[rSCAN] Cu3TaSeS3 [R3m, No. 160] (remark: doubtful: it includes the strain energy of another functional's geometry): formation energy = -0.71 eV/atom
[MACE-MPA-0 (machine-learned potential)] Ni3In2Sb2 [Cm, No. 8], (010) surface plane, 6.1 Å film: surface energy = 0.87 J/m2